Relaxed structures from a DFT study of these cases:
- MoCl5 adsorbed on a full inhibitor layer of (dimethylamino)trimethylsilane (bound by SiMe3(NMe2) + H* → SiC3H9* + C2H7N; 2.8 per nm²) on hydroxylated wurtzite ZnO(0001), with 5.6 bridging OH per nm²
- the reaction MoCl5 → MoCl4* + Cl* at a full inhibitor layer of (dimethylamino)trimethylsilane (bound by SiMe3(NMe2) + H* → SiC3H9* + C2H7N; 2.8 per nm²) on hydroxylated wurtzite ZnO(0001), with 5.6 bridging OH per nm²
- the reaction O-[C3H9Si]* + MoCl5 → O-MoCl4* + [C3H9Si]Cl at a full inhibitor layer of (dimethylamino)trimethylsilane (bound by SiMe3(NMe2) + H* → SiC3H9* + C2H7N; 2.8 per nm²) on hydroxylated wurtzite ZnO(0001), with 5.6 bridging OH per nm²
- MoCl5 adsorbed on a full inhibitor layer of (dimethylamino)trimethylsilane (bound by SiMe3(NMe2) + H* → SiC3H9* + C2H7N; 2.8 per nm²), less one molecule per cell, on hydroxylated wurtzite ZnO(0001), with 5.6 bridging OH per nm²
- the reaction MoCl5 → MoCl4* + Cl* at a full inhibitor layer of (dimethylamino)trimethylsilane (bound by SiMe3(NMe2) + H* → SiC3H9* + C2H7N; 2.8 per nm²), less one molecule per cell, on hydroxylated wurtzite ZnO(0001), with 5.6 bridging OH per nm²
- the reaction O-[C3H9Si]* + MoCl5 → O-MoCl4* + [C3H9Si]Cl at a full inhibitor layer of (dimethylamino)trimethylsilane (bound by SiMe3(NMe2) + H* → SiC3H9* + C2H7N; 2.8 per nm²), less one molecule per cell, on hydroxylated wurtzite ZnO(0001), with 5.6 bridging OH per nm²

They can include metastable forms and reference structures, such as a clean host or a free molecule. Learned potentials proposed many of the starting structures, and made any amorphous part.

A slab (C9Cl5H40MoO72Si3Zn64, net moment 1 μB), relaxed in r2SCAN+rVV10 with the first 72 atoms held:
194
Lattice="12.9027 0 0 -6.4513 11.174 0 0 0 27.5" pbc="T T F"
H -0.041 1.796 6
H 6.411 1.796 6
H -1.653 4.59 6
H 4.798 4.59 6
H -3.266 7.383 6
H 3.185 7.383 6
H -4.879 10.177 6
H 1.572 10.177 6
O -0.044 1.796 6.964
O 3.194 1.811 6.997
O 6.407 1.796 6.964
O 9.645 1.811 6.997
O -1.657 4.589 6.964
O 1.581 4.605 6.997
O 4.794 4.589 6.964
O 8.033 4.605 6.997
O -3.27 7.383 6.964
O -0.032 7.398 6.997
O 3.182 7.383 6.964
O 6.42 7.398 6.997
O -4.883 10.176 6.964
O -1.644 10.192 6.997
O 1.569 10.176 6.964
O 4.807 10.192 6.997
Zn 4.696 0.817 7.592
Zn 11.148 0.817 7.592
Zn 1.662 0.919 7.625
Zn 8.113 0.919 7.625
Zn 3.084 3.61 7.592
Zn 9.535 3.61 7.592
Zn 0.049 3.712 7.625
Zn 6.5 3.712 7.625
Zn 1.471 6.404 7.592
Zn 7.922 6.404 7.592
Zn -1.564 6.506 7.625
Zn 4.887 6.506 7.625
Zn -0.142 9.197 7.592
Zn 6.309 9.197 7.592
Zn -3.177 9.299 7.625
Zn 3.275 9.299 7.625
O 1.54 0.836 9.559
O 7.991 0.836 9.559
O 4.808 0.884 9.586
O 11.26 0.884 9.586
O -0.073 3.629 9.559
O 6.379 3.629 9.559
O 3.196 3.677 9.586
O 9.647 3.677 9.586
O -1.686 6.423 9.559
O 4.766 6.423 9.559
O 1.583 6.471 9.586
O 8.034 6.471 9.586
O -3.298 9.216 9.559
O 3.153 9.216 9.559
O -0.03 9.264 9.586
O 6.421 9.264 9.586
Zn 3.163 1.796 10.166
Zn 9.615 1.796 10.166
Zn 1.551 4.59 10.166
Zn 8.002 4.59 10.166
Zn -0.062 7.383 10.166
Zn 6.389 7.383 10.166
Zn -1.675 10.177 10.166
Zn 4.776 10.177 10.166
Zn -0.034 1.787 10.272
Zn 6.417 1.787 10.272
Zn -1.647 4.58 10.272
Zn 4.804 4.58 10.272
Zn -3.26 7.374 10.272
Zn 3.191 7.374 10.272
Zn -4.873 10.168 10.272
Zn 1.578 10.168 10.272
O 3.136 1.781 12.123
O 1.534 4.556 12.121
O 7.968 4.561 12.138
O -0.078 7.351 12.111
O 6.364 7.374 12.141
O -1.737 10.139 12.124
O 6.436 1.803 12.227
O 9.602 1.757 12.16
O -1.655 4.581 12.219
O 4.841 4.593 12.209
O -3.253 7.384 12.238
O 3.204 7.392 12.195
O 4.735 10.134 12.157
O 1.566 10.212 12.21
O -0.056 1.811 12.25
O -4.863 10.199 12.267
Zn 4.78 0.853 12.68
Zn 9.592 3.642 12.744
Zn 3.187 3.664 12.709
Zn 1.565 6.439 12.699
Zn 7.986 6.427 12.723
Zn -0.075 9.235 12.667
Zn 6.378 9.235 12.734
Zn 11.215 0.824 12.764
Zn 1.57 0.911 12.904
Zn -0.041 3.694 12.914
Zn -1.633 6.434 12.89
Zn 4.773 6.436 12.912
Zn -3.267 9.221 12.938
Zn 3.117 9.218 12.907
Zn 8.014 0.867 12.975
Zn 6.406 3.648 12.975
O 4.725 0.794 14.601
O 3.205 3.654 14.627
O 1.583 6.435 14.608
O -0.13 9.204 14.578
O 9.57 3.635 14.683
O 7.972 6.479 14.668
O 6.406 9.265 14.721
O 11.262 0.716 14.756
O 1.553 0.986 14.931
O 6.419 3.628 14.948
O -0.009 3.756 14.91
O -1.568 6.427 14.858
O 4.771 6.464 14.856
O 3.031 9.212 14.872
O 8.054 0.877 14.965
O -3.287 9.189 15.019
Zn 9.72 1.814 15.342
Zn 3.29 1.872 15.336
Zn 1.688 4.645 15.334
Zn 0.06 7.404 15.287
Zn 6.387 7.385 15.283
Zn 4.712 10.026 15.285
Zn -4.927 10.214 15.334
Zn -1.6 10.185 15.336
Zn -0.195 1.87 15.423
Zn 8.037 4.651 15.449
Zn -3.283 7.215 15.45
Zn 6.247 1.699 15.564
Zn -1.793 4.52 15.583
Zn 4.699 4.557 15.645
Zn 1.363 10.07 15.576
Zn 3.047 7.289 15.678
O 11.19 2.613 16.728
O 3.029 5.399 16.68
O 9.566 5.531 16.652
O -0.212 10.969 16.658
O 4.589 2.452 16.795
O 1.216 8.146 16.791
O 7.428 7.929 17.18
O -5.633 10.9 17.189
Cl 4.614 8.564 17.386
H 1.496 0.3 17.569
Cl 6.366 5.232 17.567
H 2.983 5.35 17.639
H 9.409 5.572 17.603
H -1.661 8.91 17.647
H -0.281 10.877 17.613
H -1.657 7.14 17.677
H -2.908 11.064 17.683
H 9.203 0.624 17.877
H -5.893 10.326 17.945
C -1.287 8.036 18.19
H 4.292 11.003 18.224
Si 10.968 2.312 18.341
H 0.744 5.493 18.317
Si 0.594 7.973 18.303
Si 4.523 2.105 18.401
C 10.104 0.667 18.505
H 6.986 1.623 18.535
C 3.722 0.401 18.636
H 8.942 3.745 18.664
Mo 6.662 7.466 18.65
H 0.404 1.575 18.873
H 2.474 3.429 18.85
C 0.984 6.291 19.027
C 9.913 3.617 19.148
H 2.774 0.472 19.181
C 6.23 2.088 19.176
C -0.3 2.317 19.248
H 0.172 3.301 19.184
H -2.482 4.585 19.168
H -1.764 8.046 19.175
H 0.985 10.297 19.202
H -2.11 10.893 19.226
C 3.462 3.339 19.31
H 3.933 4.324 19.327
H 2.034 6.199 19.314
H 6.565 3.104 19.388
H 9.776 0.487 19.532
H 2.34 9.218 19.504
C 1.248 9.272 19.473
Cl 6.844 9.495 19.836
H 0.388 6.117 19.928
Cl 8.38 6.588 19.88
Cl 4.88 6.766 20.019
H 6.22 1.538 20.122
H 9.714 3.343 20.188
H -0.453 2.103 20.309
H 3.307 3.034 20.349
H 0.878 9.094 20.487

A slab (C9Cl5H40MoO72Si3Zn64, net moment 1 μB), relaxed in r2SCAN+rVV10 with the first 72 atoms held:
194
Lattice="12.9027 0 0 -6.4513 11.174 0 0 0 27.5" pbc="T T F"
H -0.041 1.796 6
H 6.411 1.796 6
H -1.653 4.59 6
H 4.798 4.59 6
H -3.266 7.383 6
H 3.185 7.383 6
H -4.879 10.177 6
H 1.572 10.177 6
O -0.044 1.796 6.964
O 3.194 1.811 6.997
O 6.407 1.796 6.964
O 9.645 1.811 6.997
O -1.657 4.589 6.964
O 1.581 4.605 6.997
O 4.794 4.589 6.964
O 8.033 4.605 6.997
O -3.27 7.383 6.964
O -0.032 7.398 6.997
O 3.182 7.383 6.964
O 6.42 7.398 6.997
O -4.883 10.176 6.964
O -1.644 10.192 6.997
O 1.569 10.176 6.964
O 4.807 10.192 6.997
Zn 4.696 0.817 7.592
Zn 11.148 0.817 7.592
Zn 1.662 0.919 7.625
Zn 8.113 0.919 7.625
Zn 3.084 3.61 7.592
Zn 9.535 3.61 7.592
Zn 0.049 3.712 7.625
Zn 6.5 3.712 7.625
Zn 1.471 6.404 7.592
Zn 7.922 6.404 7.592
Zn -1.564 6.506 7.625
Zn 4.887 6.506 7.625
Zn -0.142 9.197 7.592
Zn 6.309 9.197 7.592
Zn -3.177 9.299 7.625
Zn 3.275 9.299 7.625
O 1.54 0.836 9.559
O 7.991 0.836 9.559
O 4.808 0.884 9.586
O 11.26 0.884 9.586
O -0.073 3.629 9.559
O 6.379 3.629 9.559
O 3.196 3.677 9.586
O 9.647 3.677 9.586
O -1.686 6.423 9.559
O 4.766 6.423 9.559
O 1.583 6.471 9.586
O 8.034 6.471 9.586
O -3.298 9.216 9.559
O 3.153 9.216 9.559
O -0.03 9.264 9.586
O 6.421 9.264 9.586
Zn 3.163 1.796 10.166
Zn 9.615 1.796 10.166
Zn 1.551 4.59 10.166
Zn 8.002 4.59 10.166
Zn -0.062 7.383 10.166
Zn 6.389 7.383 10.166
Zn -1.675 10.177 10.166
Zn 4.776 10.177 10.166
Zn -0.034 1.787 10.272
Zn 6.417 1.787 10.272
Zn -1.647 4.58 10.272
Zn 4.804 4.58 10.272
Zn -3.26 7.374 10.272
Zn 3.191 7.374 10.272
Zn -4.873 10.168 10.272
Zn 1.578 10.168 10.272
O 3.099 1.763 12.133
O 9.591 1.786 12.143
O 1.512 4.564 12.125
O 7.958 4.577 12.15
O -0.084 7.376 12.106
O -1.706 10.169 12.108
O -0.028 1.825 12.247
O 6.444 1.793 12.225
O -1.658 4.595 12.227
O 4.822 4.556 12.21
O -3.277 7.373 12.222
O 3.206 7.381 12.209
O 6.366 7.351 12.151
O 4.756 10.123 12.159
O 1.617 10.202 12.213
O -4.875 10.195 12.261
Zn 11.218 0.846 12.679
Zn 4.768 0.877 12.683
Zn 3.157 3.648 12.707
Zn 1.544 6.446 12.685
Zn -0.052 9.26 12.652
Zn 9.583 3.661 12.759
Zn 7.987 6.428 12.798
Zn 6.391 9.208 12.755
Zn -0.057 3.694 12.929
Zn 4.782 6.401 12.894
Zn -1.646 6.463 12.882
Zn -3.242 9.226 12.871
Zn 3.151 9.209 12.933
Zn 1.55 0.879 12.955
Zn 8.029 0.861 12.966
Zn 6.409 3.637 12.976
O 11.259 0.791 14.627
O 4.697 0.872 14.604
O 3.102 3.634 14.626
O 1.519 6.46 14.603
O -0.068 9.29 14.559
O 9.573 3.663 14.703
O 4.758 6.371 14.848
O -1.572 6.516 14.833
O 7.968 6.485 14.76
O 6.424 9.205 14.751
O 8.092 0.855 14.95
O 6.409 3.601 14.943
O -3.185 9.225 14.856
O 3.14 9.171 14.938
O 1.489 0.873 15.047
O -0.059 3.752 14.952
Zn 4.766 10.142 15.213
Zn 9.727 1.831 15.333
Zn 1.639 4.675 15.332
Zn 6.335 7.333 15.337
Zn 0.033 7.493 15.292
Zn -1.573 10.244 15.293
Zn 3.213 1.853 15.364
Zn -4.858 10.094 15.356
Zn 6.26 1.707 15.547
Zn -0.226 1.854 15.46
Zn -1.776 4.602 15.548
Zn 8.052 4.644 15.511
Zn -3.277 7.268 15.543
Zn 3.061 7.253 15.54
Zn 1.405 10.097 15.606
Zn 4.656 4.456 15.659
O -0.239 11.087 16.638
O -3.154 5.516 16.687
O 3.008 5.484 16.669
O 11.14 2.389 16.78
O 4.445 2.621 16.805
O 1.186 8.303 16.77
O 5.476 10.305 17.153
O 5.764 7.615 17.417
Cl -4.434 8.58 17.399
H 5.715 9.406 17.451
Cl 6.808 4.928 17.643
H 2.934 5.42 17.626
H 9.65 5.527 17.646
H -0.357 11.011 17.589
H 2.234 0.671 17.713
H 0.61 5.48 17.809
H -2.692 10.964 17.802
H 3.122 11.033 17.8
H 5.054 10.727 17.911
H 8.516 1.236 18.026
H -0.952 6.305 17.952
C 3.166 0.572 18.285
Si 0.893 7.917 18.34
C 9.431 0.762 18.404
Si 10.799 2.071 18.358
Si 4.079 2.211 18.357
C 0.056 6.234 18.378
H 2.008 3.581 18.541
H -1.238 9.196 18.645
H 0.081 0.821 18.754
Mo 6.695 7.173 18.816
H 3.266 7.32 18.774
H 9.122 3.825 18.891
H 6.395 1.483 18.965
C 2.907 3.439 19.149
H -2.136 4.385 19.244
C -0.29 9.101 19.184
H 2.882 0.19 19.27
C -0.548 1.554 19.263
C 10.097 3.523 19.278
H 3.384 4.408 19.317
C 2.505 7.924 19.273
H 2.904 8.94 19.342
H 0.145 10.096 19.325
H 9.216 0.442 19.428
C 5.597 2.061 19.437
H 0.063 2.45 19.412
H -0.053 5.859 19.4
H 6.007 3.046 19.67
Cl 8.71 6.579 19.836
Cl 6.428 9.134 20.025
H 2.582 3.072 20.127
H -0.536 8.725 20.182
H 12.127 1.156 20.255
H 9.955 3.266 20.332
Cl 5.331 6.081 20.283
H 2.408 7.547 20.294
H 5.346 1.569 20.381

A slab (C9Cl5H40MoO72Si3Zn64, net moment 1 μB), relaxed in r2SCAN+rVV10 with the first 72 atoms held:
194
Lattice="12.9027 0 0 -6.4513 11.174 0 0 0 27.5" pbc="T T F"
H -0.041 1.796 6
H 6.411 1.796 6
H -1.653 4.59 6
H 4.798 4.59 6
H -3.266 7.383 6
H 3.185 7.383 6
H -4.879 10.177 6
H 1.572 10.177 6
O -0.044 1.796 6.964
O 3.194 1.811 6.997
O 6.407 1.796 6.964
O 9.645 1.811 6.997
O -1.657 4.589 6.964
O 1.581 4.605 6.997
O 4.794 4.589 6.964
O 8.033 4.605 6.997
O -3.27 7.383 6.964
O -0.032 7.398 6.997
O 3.182 7.383 6.964
O 6.42 7.398 6.997
O -4.883 10.176 6.964
O -1.644 10.192 6.997
O 1.569 10.176 6.964
O 4.807 10.192 6.997
Zn 4.696 0.817 7.592
Zn 11.148 0.817 7.592
Zn 1.662 0.919 7.625
Zn 8.113 0.919 7.625
Zn 3.084 3.61 7.592
Zn 9.535 3.61 7.592
Zn 0.049 3.712 7.625
Zn 6.5 3.712 7.625
Zn 1.471 6.404 7.592
Zn 7.922 6.404 7.592
Zn -1.564 6.506 7.625
Zn 4.887 6.506 7.625
Zn -0.142 9.197 7.592
Zn 6.309 9.197 7.592
Zn -3.177 9.299 7.625
Zn 3.275 9.299 7.625
O 1.54 0.836 9.559
O 7.991 0.836 9.559
O 4.808 0.884 9.586
O 11.26 0.884 9.586
O -0.073 3.629 9.559
O 6.379 3.629 9.559
O 3.196 3.677 9.586
O 9.647 3.677 9.586
O -1.686 6.423 9.559
O 4.766 6.423 9.559
O 1.583 6.471 9.586
O 8.034 6.471 9.586
O -3.298 9.216 9.559
O 3.153 9.216 9.559
O -0.03 9.264 9.586
O 6.421 9.264 9.586
Zn 3.163 1.796 10.166
Zn 9.615 1.796 10.166
Zn 1.551 4.59 10.166
Zn 8.002 4.59 10.166
Zn -0.062 7.383 10.166
Zn 6.389 7.383 10.166
Zn -1.675 10.177 10.166
Zn 4.776 10.177 10.166
Zn -0.034 1.787 10.272
Zn 6.417 1.787 10.272
Zn -1.647 4.58 10.272
Zn 4.804 4.58 10.272
Zn -3.26 7.374 10.272
Zn 3.191 7.374 10.272
Zn -4.873 10.168 10.272
Zn 1.578 10.168 10.272
O 3.142 1.779 12.112
O 1.523 4.573 12.122
O -0.086 7.339 12.126
O 6.38 7.351 12.144
O -1.713 10.137 12.12
O 4.723 10.137 12.139
O -0.051 1.793 12.218
O 6.441 1.787 12.209
O 9.58 1.793 12.156
O -1.645 4.563 12.25
O 4.818 4.602 12.195
O 7.96 4.583 12.156
O 3.206 7.415 12.215
O -4.89 10.196 12.229
O 1.587 10.187 12.229
O -3.228 7.393 12.264
Zn 11.205 0.832 12.733
Zn 4.779 0.851 12.674
Zn 3.171 3.66 12.691
Zn 1.573 6.45 12.719
Zn 8.006 6.451 12.749
Zn -0.062 9.225 12.692
Zn 6.355 9.23 12.718
Zn 9.578 3.657 12.761
Zn 1.57 0.897 12.891
Zn -0.009 3.635 12.91
Zn 6.368 3.628 12.906
Zn -1.619 6.415 12.916
Zn 4.774 6.438 12.916
Zn -3.289 9.28 12.905
Zn 8.017 0.852 12.964
Zn 3.159 9.239 12.997
O 4.75 0.809 14.589
O 3.186 3.658 14.6
O 1.571 6.444 14.64
O -0.135 9.165 14.612
O 11.186 0.799 14.667
O 9.51 3.748 14.747
O 8.08 6.49 14.743
O 6.38 9.189 14.664
O 8.039 0.892 14.945
O 1.6 0.971 14.86
O 0.062 3.619 14.908
O 6.336 3.583 14.869
O 4.804 6.416 14.863
O -3.341 9.336 14.938
O -1.595 6.335 14.96
O 3.126 9.252 14.983
Zn 9.682 1.849 15.318
Zn 3.279 1.863 15.291
Zn 1.686 4.632 15.331
Zn 7.878 4.633 15.308
Zn -3.212 7.399 15.3
Zn 6.406 7.366 15.295
Zn -1.599 10.206 15.327
Zn -1.661 4.383 15.423
Zn 0.059 7.391 15.372
Zn -5.06 10.263 15.411
Zn 4.833 10.15 15.457
Zn -0.182 1.698 15.567
Zn 6.245 1.685 15.56
Zn 4.668 4.509 15.649
Zn 1.387 10.062 15.601
Zn 3.093 7.287 15.666
O -0.186 10.98 16.644
O 11.078 2.698 16.7
O 3.023 5.401 16.682
O 6.362 11.057 16.652
O 4.559 2.533 16.76
O 1.203 8.147 16.873
O 7.499 8.143 17.146
O -2.653 7.941 17.252
Cl 6.754 5.316 17.42
H -0.939 6.081 17.487
Cl 4.608 8.332 17.534
H -3.393 8.506 17.525
H 2.988 5.342 17.641
H -0.248 10.837 17.593
H 6.358 10.887 17.603
H 8.885 0.782 17.715
H -2.601 10.879 17.672
H 2.326 0.601 17.793
H -2.599 7.301 17.979
H 3.931 11.044 17.995
H 0.493 5.283 18.124
C 3.309 0.455 18.259
C 9.793 0.726 18.332
Si 4.245 2.093 18.314
Si 10.739 2.348 18.285
C -0.205 6.109 18.301
Si 0.758 7.737 18.401
H 8.654 3.679 18.537
H 2.21 3.496 18.594
Mo 6.763 7.701 18.645
H -1.178 9.345 18.673
H 6.614 1.415 18.798
H 0.173 1.612 18.801
H 10.07 4.666 18.87
C 9.643 3.669 19
C 3.123 3.32 19.17
H -0.733 5.887 19.234
C -0.287 9.059 19.23
H 3.129 0.032 19.251
C 5.827 1.98 19.303
C -0.585 2.24 19.276
H 3.634 4.272 19.337
H 2.859 6.674 19.281
H 9.462 0.503 19.352
H -0.153 3.234 19.414
H 0.321 9.952 19.415
H 6.213 2.989 19.476
C 2.15 7.437 19.598
Cl 6.664 9.729 19.735
Cl 8.716 7.139 19.809
H 2.731 8.341 19.789
H 2.815 2.943 20.15
H 9.491 3.526 20.074
Cl 5.459 6.44 20.116
H -0.62 8.706 20.211
H 5.658 1.519 20.28
H -0.773 1.825 20.27
H 1.723 7.11 20.552

A slab (C9Cl5H40MoO72Si3Zn64, net moment 1 μB), relaxed in r2SCAN+rVV10 with the first 72 atoms held:
194
Lattice="12.9027 0 0 -6.4513 11.174 0 0 0 27.5" pbc="T T F"
H -0.041 1.796 6
H 6.411 1.796 6
H -1.653 4.59 6
H 4.798 4.59 6
H -3.266 7.383 6
H 3.185 7.383 6
H -4.879 10.177 6
H 1.572 10.177 6
O -0.044 1.796 6.964
O 3.194 1.811 6.997
O 6.407 1.796 6.964
O 9.645 1.811 6.997
O -1.657 4.589 6.964
O 1.581 4.605 6.997
O 4.794 4.589 6.964
O 8.033 4.605 6.997
O -3.27 7.383 6.964
O -0.032 7.398 6.997
O 3.182 7.383 6.964
O 6.42 7.398 6.997
O -4.883 10.176 6.964
O -1.644 10.192 6.997
O 1.569 10.176 6.964
O 4.807 10.192 6.997
Zn 4.696 0.817 7.592
Zn 11.148 0.817 7.592
Zn 1.662 0.919 7.625
Zn 8.113 0.919 7.625
Zn 3.084 3.61 7.592
Zn 9.535 3.61 7.592
Zn 0.049 3.712 7.625
Zn 6.5 3.712 7.625
Zn 1.471 6.404 7.592
Zn 7.922 6.404 7.592
Zn -1.564 6.506 7.625
Zn 4.887 6.506 7.625
Zn -0.142 9.197 7.592
Zn 6.309 9.197 7.592
Zn -3.177 9.299 7.625
Zn 3.275 9.299 7.625
O 1.54 0.836 9.559
O 7.991 0.836 9.559
O 4.808 0.884 9.586
O 11.26 0.884 9.586
O -0.073 3.629 9.559
O 6.379 3.629 9.559
O 3.196 3.677 9.586
O 9.647 3.677 9.586
O -1.686 6.423 9.559
O 4.766 6.423 9.559
O 1.583 6.471 9.586
O 8.034 6.471 9.586
O -3.298 9.216 9.559
O 3.153 9.216 9.559
O -0.03 9.264 9.586
O 6.421 9.264 9.586
Zn 3.163 1.796 10.166
Zn 9.615 1.796 10.166
Zn 1.551 4.59 10.166
Zn 8.002 4.59 10.166
Zn -0.062 7.383 10.166
Zn 6.389 7.383 10.166
Zn -1.675 10.177 10.166
Zn 4.776 10.177 10.166
Zn -0.034 1.787 10.272
Zn 6.417 1.787 10.272
Zn -1.647 4.58 10.272
Zn 4.804 4.58 10.272
Zn -3.26 7.374 10.272
Zn 3.191 7.374 10.272
Zn -4.873 10.168 10.272
Zn 1.578 10.168 10.272
O 3.137 1.783 12.112
O 1.519 4.572 12.123
O -0.081 7.346 12.124
O 6.382 7.359 12.142
O -1.731 10.133 12.125
O 4.73 10.144 12.142
O -0.046 1.792 12.222
O 6.437 1.783 12.209
O 9.581 1.796 12.156
O -1.644 4.562 12.25
O 4.815 4.599 12.195
O 7.956 4.578 12.152
O 3.208 7.417 12.213
O -4.873 10.185 12.239
O 1.589 10.195 12.224
O -3.231 7.391 12.264
Zn 11.205 0.84 12.738
Zn 4.772 0.851 12.668
Zn 3.168 3.661 12.698
Zn 1.575 6.449 12.707
Zn 8.005 6.446 12.742
Zn -0.065 9.238 12.67
Zn 6.362 9.238 12.722
Zn 9.576 3.661 12.76
Zn 1.572 0.888 12.894
Zn -0.011 3.635 12.918
Zn 6.367 3.626 12.905
Zn -1.619 6.42 12.906
Zn 4.779 6.438 12.901
Zn -3.287 9.259 12.942
Zn 8.019 0.858 12.966
Zn 3.16 9.245 12.983
O 4.734 0.813 14.582
O 3.177 3.668 14.608
O 1.583 6.452 14.631
O -0.136 9.199 14.587
O 11.182 0.816 14.677
O 9.502 3.76 14.742
O 8.058 6.476 14.727
O 6.387 9.206 14.671
O 4.814 6.418 14.847
O 8.042 0.897 14.946
O 1.605 0.952 14.864
O 0.055 3.625 14.922
O 6.329 3.577 14.866
O -1.572 6.354 14.933
O -3.326 9.277 15.02
O 3.121 9.256 14.965
Zn 3.27 1.87 15.294
Zn 9.678 1.869 15.33
Zn 1.682 4.645 15.341
Zn 7.865 4.632 15.318
Zn 0.064 7.415 15.315
Zn 6.41 7.373 15.27
Zn -1.604 10.217 15.324
Zn -1.678 4.404 15.426
Zn -3.237 7.349 15.365
Zn 4.829 10.162 15.446
Zn -5.045 10.252 15.457
Zn -0.175 1.703 15.564
Zn 6.237 1.688 15.554
Zn 3.119 7.288 15.617
Zn 1.383 10.074 15.59
Zn 4.67 4.51 15.658
O -0.202 11.009 16.634
O 11.048 2.74 16.719
O 3.037 5.435 16.677
O 6.359 11.071 16.656
O 4.551 2.54 16.761
O 1.112 8.199 16.85
O 7.407 8.101 17.157
O -2.977 6.546 17.265
Cl 6.672 5.297 17.43
H -0.312 5.615 17.539
Cl 4.498 8.404 17.51
H 3.037 5.408 17.638
H -2.073 6.592 17.601
H -2.73 10.893 17.645
H -0.295 10.895 17.583
H 6.34 10.914 17.61
H 2.251 0.693 17.776
H 8.826 0.869 17.772
H -3.55 6.696 18.049
H -1.715 8.87 17.972
H 3.866 11.097 17.95
C 3.228 0.495 18.237
C 9.76 0.777 18.344
Si 4.215 2.099 18.31
Si 10.738 2.379 18.305
Si 0.585 7.858 18.36
C 0.147 6.018 18.454
H 2.197 3.503 18.566
H 8.78 3.912 18.562
H 1.048 5.421 18.614
Mo 6.604 7.723 18.629
H 0.16 1.565 18.794
C -0.995 8.793 18.793
H 6.545 1.308 18.876
C 9.698 3.695 19.114
H -0.785 9.81 19.139
H 3.026 0.067 19.223
C 3.104 3.34 19.156
H -2.659 4.634 19.223
C 5.782 1.951 19.321
C -0.567 2.232 19.261
H 3.611 4.295 19.314
H -0.526 5.8 19.289
H 9.475 0.526 19.37
H 6.226 2.946 19.427
H -0.099 3.216 19.356
H -1.513 8.303 19.624
H 2.169 9.276 19.611
H 2.698 7.601 19.657
C 1.818 8.244 19.695
Cl 6.527 9.744 19.725
Cl 8.476 7.099 19.902
Cl 5.19 6.473 20.028
H 2.788 2.972 20.136
H 9.402 3.379 20.119
H 5.572 1.577 20.326
H -0.748 1.858 20.273
H 1.357 8.128 20.68
